[r2SCAN+U shifted to the HSE06 gap] LiNiF4 (space group P21/c): absorption threshold for vertical transitions at α = 1 μm⁻¹ = 3.18 eV, theoretical absorption edge offset above E_g = 0.13 eV, absorption threshold for vertical transitions at α = 10 μm⁻¹ = 3.23 eV, optical absorption coefficient for vertical transitions at a wavelength of 589 nm = 0.00 per μm, theoretical maximum power conversion efficiency of a 0.5 μm thick solar cell from direct absorption = 2.8 %
[r2SCAN shifted to the HSE06 gap] tetragonal TlBa2Nb3O10 (space group P4/mmm): absorption threshold for vertical transitions at α = 1 μm⁻¹ = 3.81 eV, theoretical absorption edge offset above E_g = 0.99 eV, absorption threshold for vertical transitions at α = 10 μm⁻¹ = 4.88 eV, optical absorption coefficient for vertical transitions at a wavelength of 589 nm = 0.00 per μm, theoretical maximum power conversion efficiency of a 0.5 μm thick solar cell from direct absorption = 0.2 %
[r2SCAN shifted to the HSE06 gap] Zr3GeO8 (space group I-42m): absorption threshold for vertical transitions at α = 1 μm⁻¹ = 5.95 eV, theoretical absorption edge offset above E_g = 0.23 eV, absorption threshold for vertical transitions at α = 10 μm⁻¹ = 6.15 eV, optical absorption coefficient for vertical transitions at a wavelength of 589 nm = 0.00 per μm, theoretical maximum power conversion efficiency of a 0.5 μm thick solar cell from direct absorption = 0.0 %
[r2SCAN shifted to the HSE06 gap] trigonal BaAcNpO6 (space group P-31c): absorption threshold for vertical transitions at α = 1 μm⁻¹ = 3.34 eV, theoretical absorption edge offset above E_g = 0.25 eV, absorption threshold for vertical transitions at α = 10 μm⁻¹ = 4.25 eV, optical absorption coefficient for vertical transitions at a wavelength of 589 nm = 0.00 per μm, theoretical maximum power conversion efficiency of a 0.5 μm thick solar cell from direct absorption = 1.9 %
[r2SCAN+rVV10 shifted to the HSE06 gap] monoclinic Cs3NdTm2Se6 (space group C2/m) (remark: 4f levels left out): absorption threshold for vertical transitions at α = 1 μm⁻¹ = 3.28 eV, theoretical absorption edge offset above E_g = 0.71 eV, absorption threshold for vertical transitions at α = 10 μm⁻¹ = 3.38 eV, optical absorption coefficient for vertical transitions at a wavelength of 589 nm = 0.00 per μm, theoretical maximum power conversion efficiency of a 0.5 μm thick solar cell from direct absorption = 2.0 %
[r2SCAN+U+rVV10 shifted to the HSE06 gap] monoclinic MnGeCl4 (space group C2/m): absorption threshold for vertical transitions at α = 1 μm⁻¹ = 4.49 eV, theoretical absorption edge offset above E_g = 0.45 eV, absorption threshold for vertical transitions at α = 10 μm⁻¹ = 4.60 eV, optical absorption coefficient for vertical transitions at a wavelength of 589 nm = 0.00 per μm, theoretical maximum power conversion efficiency of a 0.5 μm thick solar cell from direct absorption = 0.0 %
[r2SCAN+rVV10 shifted to the HSE06 gap] rhombohedral BaIn2Br6 (space group R3): absorption threshold for vertical transitions at α = 1 μm⁻¹ = 3.53 eV, theoretical absorption edge offset above E_g = 0.67 eV, absorption threshold for vertical transitions at α = 10 μm⁻¹ = 4.00 eV, optical absorption coefficient for vertical transitions at a wavelength of 589 nm = 0.00 per μm, theoretical maximum power conversion efficiency of a 0.5 μm thick solar cell from direct absorption = 0.8 %
[r2SCAN shifted to the HSE06 gap] orthorhombic TlSm2F7 (space group Cmmm) (remark: 4f levels left out): absorption threshold for vertical transitions at α = 1 μm⁻¹ = 6.90 eV, theoretical absorption edge offset above E_g = 0.23 eV, absorption threshold for vertical transitions at α = 10 μm⁻¹ = 7.19 eV, optical absorption coefficient for vertical transitions at a wavelength of 589 nm = 0.00 per μm, theoretical maximum power conversion efficiency of a 0.5 μm thick solar cell from direct absorption = 0.0 %
[r2SCAN+rVV10 shifted to the HSE06 gap] NH4Be(NH3)F3·NH3 (space group P212121): absorption threshold for vertical transitions at α = 1 μm⁻¹ = 7.16 eV, theoretical absorption edge offset above E_g = 0.20 eV, absorption threshold for vertical transitions at α = 10 μm⁻¹ = 9.11 eV, optical absorption coefficient for vertical transitions at a wavelength of 589 nm = 0.00 per μm, theoretical maximum power conversion efficiency of a 0.5 μm thick solar cell from direct absorption = 0.0 %
[r2SCAN shifted to the HSE06 gap] rhombohedral Ac2ZrP2N6 (space group R-3m): absorption threshold for vertical transitions at α = 1 μm⁻¹ = 3.41 eV, theoretical absorption edge offset above E_g = 0.72 eV, absorption threshold for vertical transitions at α = 10 μm⁻¹ = 4.00 eV, optical absorption coefficient for vertical transitions at a wavelength of 589 nm = 0.00 per μm, theoretical maximum power conversion efficiency of a 0.5 μm thick solar cell from direct absorption = 1.4 %
[r2SCAN shifted to the HSE06 gap] tetragonal K2InGaO4 (space group I-4): absorption threshold for vertical transitions at α = 1 μm⁻¹ = 3.86 eV, theoretical absorption edge offset above E_g = 0.04 eV, absorption threshold for vertical transitions at α = 10 μm⁻¹ = 4.50 eV, optical absorption coefficient for vertical transitions at a wavelength of 589 nm = 0.00 per μm, theoretical maximum power conversion efficiency of a 0.5 μm thick solar cell from direct absorption = 0.1 %
[r2SCAN shifted to the HSE06 gap + SOC] monoclinic YAtCl2 (space group C2/m): absorption threshold for vertical transitions at α = 1 μm⁻¹ = 3.48 eV, theoretical absorption edge offset above E_g = 0.18 eV, absorption threshold for vertical transitions at α = 10 μm⁻¹ = 3.79 eV, optical absorption coefficient for vertical transitions at a wavelength of 589 nm = 0.00 per μm, theoretical maximum power conversion efficiency of a 0.5 μm thick solar cell from direct absorption = 1.2 %
[r2SCAN shifted to the HSE06 gap] KYHP3O10 (space group P-1): absorption threshold for vertical transitions at α = 1 μm⁻¹ = 8.16 eV, theoretical absorption edge offset above E_g = 0.69 eV, absorption threshold for vertical transitions at α = 10 μm⁻¹ = 8.67 eV, optical absorption coefficient for vertical transitions at a wavelength of 589 nm = 0.00 per μm, theoretical maximum power conversion efficiency of a 0.5 μm thick solar cell from direct absorption = 0.0 %
[r2SCAN+rVV10 shifted to the HSE06 gap] monoclinic Ba2SrPbSe4 (space group P2/m): absorption threshold for vertical transitions at α = 1 μm⁻¹ = 3.05 eV, theoretical absorption edge offset above E_g = 0.22 eV, absorption threshold for vertical transitions at α = 10 μm⁻¹ = 3.48 eV, optical absorption coefficient for vertical transitions at a wavelength of 589 nm = 0.00 per μm, theoretical maximum power conversion efficiency of a 0.5 μm thick solar cell from direct absorption = 3.9 %
[r2SCAN shifted to the HSE06 gap] monoclinic LiHo3Ge2O8F2 (space group C2/c) (remark: 4f levels left out): absorption threshold for vertical transitions at α = 1 μm⁻¹ = 6.24 eV, theoretical absorption edge offset above E_g = 0.06 eV, absorption threshold for vertical transitions at α = 10 μm⁻¹ = 6.99 eV, optical absorption coefficient for vertical transitions at a wavelength of 589 nm = 0.00 per μm, theoretical maximum power conversion efficiency of a 0.5 μm thick solar cell from direct absorption = 0.0 %
[r2SCAN+rVV10 shifted to the HSE06 gap] C10H23N2O2PS2 (space group P-1): absorption threshold for vertical transitions at α = 1 μm⁻¹ = 4.96 eV, theoretical absorption edge offset above E_g = 0.15 eV, absorption threshold for vertical transitions at α = 10 μm⁻¹ = 5.08 eV, optical absorption coefficient for vertical transitions at a wavelength of 589 nm = 0.00 per μm, theoretical maximum power conversion efficiency of a 0.5 μm thick solar cell from direct absorption = 0.0 %
[r2SCAN+rVV10 shifted to the HSE06 gap] Cs3Rb2AgCl6 (space group C2/m): absorption threshold for vertical transitions at α = 1 μm⁻¹ = 5.91 eV, theoretical absorption edge offset above E_g = 1.21 eV, absorption threshold for vertical transitions at α = 10 μm⁻¹ = 6.49 eV, optical absorption coefficient for vertical transitions at a wavelength of 589 nm = 0.00 per μm, theoretical maximum power conversion efficiency of a 0.5 μm thick solar cell from direct absorption = 0.0 %
[r2SCAN shifted to the HSE06 gap] triclinic sodium calcium pyrophosphate (Na2CaP2O7) (space group P-1): absorption threshold for vertical transitions at α = 1 μm⁻¹ = 7.82 eV, theoretical absorption edge offset above E_g = 0.90 eV, absorption threshold for vertical transitions at α = 10 μm⁻¹ = 8.66 eV, optical absorption coefficient for vertical transitions at a wavelength of 589 nm = 0.00 per μm, theoretical maximum power conversion efficiency of a 0.5 μm thick solar cell from direct absorption = 0.0 %
[r2SCAN+U shifted to the HSE06 gap] tetragonal CaCoF4 (space group I4/mcm): absorption threshold for vertical transitions at α = 1 μm⁻¹ = 6.05 eV, theoretical absorption edge offset above E_g = 0.73 eV, absorption threshold for vertical transitions at α = 10 μm⁻¹ = 6.90 eV, optical absorption coefficient for vertical transitions at a wavelength of 589 nm = 0.00 per μm, theoretical maximum power conversion efficiency of a 0.5 μm thick solar cell from direct absorption = 0.0 %
[r2SCAN+U+rVV10 shifted to the HSE06 gap] CaMn(HAsO4)2·2H2O (space group P-1): absorption threshold for vertical transitions at α = 1 μm⁻¹ = 5.22 eV, theoretical absorption edge offset above E_g = 1.07 eV, absorption threshold for vertical transitions at α = 10 μm⁻¹ = 6.76 eV, optical absorption coefficient for vertical transitions at a wavelength of 589 nm = 0.00 per μm, theoretical maximum power conversion efficiency of a 0.5 μm thick solar cell from direct absorption = 0.0 %
[r2SCAN+rVV10 shifted to the HSE06 gap] monoclinic C14H10IN (space group Cc): absorption threshold for vertical transitions at α = 1 μm⁻¹ = 4.22 eV, theoretical absorption edge offset above E_g = 0.09 eV, absorption threshold for vertical transitions at α = 10 μm⁻¹ = 4.22 eV, optical absorption coefficient for vertical transitions at a wavelength of 589 nm = 0.00 per μm, theoretical maximum power conversion efficiency of a 0.5 μm thick solar cell from direct absorption = 0.0 %
[r2SCAN shifted to the HSE06 gap] monoclinic Rb2NiIO6 (space group C2/m): absorption threshold for vertical transitions at α = 1 μm⁻¹ = 3.43 eV, theoretical absorption edge offset above E_g = 0.71 eV, absorption threshold for vertical transitions at α = 10 μm⁻¹ = 3.71 eV, optical absorption coefficient for vertical transitions at a wavelength of 589 nm = 0.00 per μm, theoretical maximum power conversion efficiency of a 0.5 μm thick solar cell from direct absorption = 2.2 %
[r2SCAN+U shifted to the HSE06 gap] monoclinic Ca2VO4 (space group P21/c): absorption threshold for vertical transitions at α = 1 μm⁻¹ = 2.89 eV, theoretical absorption edge offset above E_g = 0.08 eV, absorption threshold for vertical transitions at α = 10 μm⁻¹ = 5.87 eV, optical absorption coefficient for vertical transitions at a wavelength of 589 nm = 0.00 per μm, theoretical maximum power conversion efficiency of a 0.5 μm thick solar cell from direct absorption = 3.9 %
[r2SCAN+rVV10 shifted to the HSE06 gap] monoclinic CsSc2Cl7 (space group P21/m): absorption threshold for vertical transitions at α = 1 μm⁻¹ = 4.83 eV, theoretical absorption edge offset above E_g = 0.14 eV, absorption threshold for vertical transitions at α = 10 μm⁻¹ = 5.22 eV, optical absorption coefficient for vertical transitions at a wavelength of 589 nm = 0.00 per μm, theoretical maximum power conversion efficiency of a 0.5 μm thick solar cell from direct absorption = 0.0 %
[r2SCAN shifted to the HSE06 gap] triclinic BaAgF5 (space group P-1): absorption threshold for vertical transitions at α = 1 μm⁻¹ = 3.06 eV, theoretical absorption edge offset above E_g = 0.08 eV, absorption threshold for vertical transitions at α = 10 μm⁻¹ = 3.83 eV, optical absorption coefficient for vertical transitions at a wavelength of 589 nm = 0.00 per μm, theoretical maximum power conversion efficiency of a 0.5 μm thick solar cell from direct absorption = 3.7 %
[r2SCAN shifted to the HSE06 gap] triclinic Zr2ON2 (space group P1): absorption threshold for vertical transitions at α = 1 μm⁻¹ = 3.39 eV, theoretical absorption edge offset above E_g = 0.45 eV, absorption threshold for vertical transitions at α = 10 μm⁻¹ = 3.95 eV, optical absorption coefficient for vertical transitions at a wavelength of 589 nm = 0.00 per μm, theoretical maximum power conversion efficiency of a 0.5 μm thick solar cell from direct absorption = 1.9 %
[r2SCAN shifted to the HSE06 gap + SOC] monoclinic LiBiB2O5 (space group C2/c): absorption threshold for vertical transitions at α = 1 μm⁻¹ = 4.66 eV, theoretical absorption edge offset above E_g = 0.28 eV, absorption threshold for vertical transitions at α = 10 μm⁻¹ = 4.88 eV, optical absorption coefficient for vertical transitions at a wavelength of 589 nm = 0.00 per μm, theoretical maximum power conversion efficiency of a 0.5 μm thick solar cell from direct absorption = 0.0 %
[r2SCAN shifted to the HSE06 gap] LaNb7O19 (space group P321): absorption threshold for vertical transitions at α = 1 μm⁻¹ = 3.89 eV, theoretical absorption edge offset above E_g = 0.30 eV, absorption threshold for vertical transitions at α = 10 μm⁻¹ = 4.42 eV, optical absorption coefficient for vertical transitions at a wavelength of 589 nm = 0.00 per μm, theoretical maximum power conversion efficiency of a 0.5 μm thick solar cell from direct absorption = 0.1 %
[r2SCAN shifted to the HSE06 gap] triclinic TaO2(OH) (space group P1): absorption threshold for vertical transitions at α = 1 μm⁻¹ = 4.65 eV, theoretical absorption edge offset above E_g = 0.35 eV, absorption threshold for vertical transitions at α = 10 μm⁻¹ = 5.16 eV, optical absorption coefficient for vertical transitions at a wavelength of 589 nm = 0.00 per μm, theoretical maximum power conversion efficiency of a 0.5 μm thick solar cell from direct absorption = 0.0 %
[r2SCAN shifted to the HSE06 gap] orthorhombic TlBrO4 (space group Pnma): absorption threshold for vertical transitions at α = 1 μm⁻¹ = 4.94 eV, theoretical absorption edge offset above E_g = 0.14 eV, absorption threshold for vertical transitions at α = 10 μm⁻¹ = 5.23 eV, optical absorption coefficient for vertical transitions at a wavelength of 589 nm = 0.00 per μm, theoretical maximum power conversion efficiency of a 0.5 μm thick solar cell from direct absorption = 0.0 %
[r2SCAN shifted to the HSE06 gap] bøgvadite (Na2Ba2SrAl4F20): absorption threshold for vertical transitions at α = 1 μm⁻¹ = 9.84 eV, theoretical absorption edge offset above E_g = 0.19 eV, absorption threshold for vertical transitions at α = 10 μm⁻¹ = 10.69 eV, optical absorption coefficient for vertical transitions at a wavelength of 589 nm = 0.00 per μm, theoretical maximum power conversion efficiency of a 0.5 μm thick solar cell from direct absorption = 0.0 %
[r2SCAN shifted to the HSE06 gap] trigonal Na3BrCl2 (space group P-3m1): absorption threshold for vertical transitions at α = 1 μm⁻¹ = 5.62 eV, theoretical absorption edge offset above E_g = 0.08 eV, absorption threshold for vertical transitions at α = 10 μm⁻¹ = 6.81 eV, optical absorption coefficient for vertical transitions at a wavelength of 589 nm = 0.00 per μm, theoretical maximum power conversion efficiency of a 0.5 μm thick solar cell from direct absorption = 0.0 %